{"formula": "Ti2Ga", "sg": "P63/mmc", "case": "(10-10) surface, 11.6 Å film", "xc": "GGA-PBEsol", "work function [eV]": 3.91}
{"formula": "NaLi2N3O6", "sg": "Imm2", "xc": "GGA-PBEsol", "mean atomic volume [Å³ per atom]": 11.2}
{"formula": "SiGe", "sg": "Cm", "case": "(010) surface, 5.9 Å film, hydrogen-capped", "xc": "PBE0@PBE", "calculated band gap Eg [eV]": 2.79, "observed": "Si0.5Ge0.5 (alloy, amorphous): optical gap 1.43 eV (film, hydrogenated a-Si,Ge:H, about 50 at.% Ge, magnetron sputtered, Tauc plot)"}
{"formula": "Fe2Ni intermetallic", "sg": "Immm", "case": "zinc replacing nickel (ZnNi), 1 of 9 replaced", "xc": "r²SCAN", "remark": "doubtful: it includes the strain energy of another functional's geometry", "substitutional energy [eV]": 0.45}
{"formula": "aluminum indium nitride (Al3InN4)", "sg": "P-43m", "case": "neutral nitrogen vacancy (VN), supercell of 32 atoms", "xc": "GGA-PBE", "average nearest-neighbor outward relaxation at the defect site [angstrom]": 0.014, "largest displacement magnitude among host-lattice atoms [angstrom]": 0.417}
{"formula": "zinc-blende indium(III) antimonide (110)", "case": "6.9-Å-thick slab", "xc": "DFT-LDA", "ionisation energy [eV]": 4.77, "observed": "ionisation energy 4.77 eV (single crystal, (110) face, 300 K, p-type, 5e14 cm-3, photoelectric emission)"}
{"formula": "lithium copper aluminum oxide (LiCuAl10O16)", "sg": "P2/m", "xc": "GGA-PBEsol", "crystallographic density Dx [g cm⁻³]": 3.898, "mean NN distance [angstrom]": 1.836, "lattice parameter a [angstrom]": 5.633, "b [angstrom]": 5.670, "unit-cell parameter c [angstrom]": 7.952, "angle between the a and c axes of the conventional cell [deg]": 90.09}
{"formula": "SrLaCuO4", "sg": "I4mm", "case": "N substituting for O (next to 1 Cu and 1 La), 25% N", "xc": "GGA-PBEsol", "lattice parameter a [angstrom]": 3.848, "unit-cell parameter c [angstrom]": 12.23, "average nearest-neighbor distance at the 2-coordinate dopant site [angstrom]": 2.150, "ΔV_atom/V_atom [%]": 0.311}
{"formula": "indium gallium arsenide (In2Ga3As5)", "sg": "Cm", "case": "(010)-oriented surface, 4.1-Å-thick slab", "xc": "GGA-PBEsol", "specific surface energy [J m⁻²]": 0.50}
{"formula": "hcp copper (0001)", "sg": "P63/mmc", "case": "6.2-Å-thick slab", "xc": "EAM (force field)", "specific surface energy [J m⁻²]": 1.21, "observed": "Cu (Fm-3m): mean surface energy 1.67 J/m²"}
{"formula": "Na2Au", "sg": "I4/mcm", "case": "Ag substituting for Na, 1 in 16", "xc": "DFT-LDA", "substitutional energy [eV]": 0.43}
{"formula": "MoAlB MAB phase", "case": "neutral molybdenum vacancy (VMo), 30-atom supercell, elemental reference states", "xc": "AM05", "remark": "doubtful: it includes the strain energy of another functional's geometry", "energy of formation [eV]": 3.13}
{"formula": "HfN (hafnium mononitride)", "sg": "P63/mmc", "xc": "GGA-PBE", "electronic density of states near the Fermi level (within about 0.2 eV) [states/eV per atom]": 0.250}
{"formula": "LaOBiSeS", "case": "sheet", "xc": "r²SCAN", "remark": "doubtful: it includes the strain energy of another functional's geometry", "alloy formation energy referenced to the corresponding LaOBiS2 and LaOBiSe2 sheets [meV per atom]": -18.07}
{"formula": "FeCo3PtNi3 intermetallic", "sg": "P4mm", "xc": "GGA-PBE", "mean atomic volume [Å³ per atom]": 11.7}
{"formula": "WC-type tantalum monocarbide (11-20)", "sg": "P-6m2", "case": "10.6-Å-thick slab", "xc": "RPBE", "electronic density of states near the Fermi level (within about 0.2 eV) [states/eV per atom]": 0.601}
{"formula": "rock-salt niobium monocarbide", "sg": "Fm-3m", "case": "nitrogen replacing carbon (NC), x_N = 12.5%", "xc": "GGA-PBEsol", "lattice parameter a [angstrom]": 4.444, "average nearest-neighbor distance at the 6-coordinate dopant site [angstrom]": 2.270, "ΔV_atom/V_atom [%]": -0.421}
{"formula": "SrPb2Ti3O9", "sg": "P4mm", "xc": "GGA-PBE", "lattice parameter a [angstrom]": 3.857, "unit-cell parameter c [angstrom]": 13.61}
{"formula": "LiAlF4 (lithium tetrafluoroaluminate)", "case": "slab model of the (110) surface, around 9 angstroms thick, outermost fluorine swapped out for hydrogen", "xc": "GGA-PBEsol", "thickness d from the bottommost to the topmost atom [angstrom]": 8.627, "distance from a substituent to the closest unsubstituted atom of the slab [angstrom]": 1.580}
{"formula": "Bi2Sb2S3Se3", "sg": "P1", "xc": "HSE06@PBE", "calculated band gap Eg [eV]": 0.69}
{"formula": "CsCl-type ruthenium aluminide", "case": "neutral aluminum on the ruthenium site (AlRu), Al-rich environment, 32 atoms per supercell", "xc": "MS2", "remark": "doubtful: it includes the strain energy of another functional's geometry", "energy of formation [eV]": -1.23}
{"formula": "MgAg2La intermetallic", "sg": "Fm-3m", "case": "(110)-oriented surface, 5.0-Å-thick slab", "xc": "r²SCAN+D4", "work function [eV]": 2.73}
{"formula": "galena (lead(II) sulfide)", "sg": "Fm-3m", "case": "(001)-oriented surface, 14.8-Å-thick slab", "xc": "r²SCAN", "E_vac − E_CBM [eV]": 3.35, "observed": "PbS (Fm-3m): electron affinity 4.6 eV (300 K)"}
{"formula": "LiH (lithium hydride)", "sg": "Fm-3m", "case": "(110)-oriented surface, 14.1-Å-thick slab", "xc": "GGA-PBE", "ionisation energy [eV]": 4.19}